Computed values

* CsRbWO2F4 [Ama2]: HSE06 hybrid DFT calculated energy band gap 5.79 eV
* KBa3VSb4 [P-43n, no. 218]: HSE06 hybrid DFT calculated energy band gap 1.07 eV
* In2Se3 [Cmc21]: HSE06 hybrid DFT calculated energy band gap 0.92 eV [lab value: In2Se3 (phase not stated): band gap = 1.25 eV (298 K)]
* Cs6Cd6Te11 [P1, no. 1]: r2SCAN+rVV10 calculated energy band gap 0.51 eV
* alpha-Ga2O3 [R-3c]: HSE06 hybrid DFT calculated energy band gap 4.62 eV [lab value: band gap = 5.1 eV (α, corundum)]
* Ba2InUS6 [P21/c, no. 14]: r2SCANh calculated energy band gap 2.04 eV
* GaSO3Cl2F [Cm, no. 8]: HSE06 hybrid DFT calculated energy band gap 5.90 eV
* RbInTe2 [I4/mcm]: HSE06 hybrid DFT calculated energy band gap 1.84 eV